Computed values

HSE06 gives GdBiCr$_2$O$_8$ [I-4m2] a calculated bandgap energy of 1.19 eV.

HSE06 gives strontium orthoborate (Sr$_3$(BO$_3$)$_2$) [R-3c] a calculated bandgap energy of 6.40 eV.

HSE06 gives cadmium carbodiimide (CdCN$_2$) [R-3m] a calculated bandgap energy of 3.63 eV.

GW (G₀W₀@r²SCAN) gives sodium potassium fluorosilicate (KNaSiF$_6$) [Pnma] a calculated bandgap energy of 12.91 eV.